First-principles data

a-InGaZnO₄ (low density, 5.24 g/cc), Zn atom (bonded to 4 O at 1.94 to 2.06 Å) (the higher in coupling of 2 such), melt-quench model no. 4, without defects
functional: HSE06 on r²SCAN geometries
remark: such values missed their lab check; a learned potential made the glass
quadrupole coupling C_Q of ⁶⁷Zn: 23.1 MHz